First-principles data

compound  case  method  r$_{min}$(P–W) measured from the solute [Å]  net atomic charge of the P solute (Bader) [e]  Voronoi polyhedral volume of the P solute atom [Å³]
P at the Σ5 (310)[001] symmetric tilt grain boundary in bcc W  most stable site, one solute atom per 0.79 nm²  r2SCAN meta-GGA  2.36  -1.38  12.1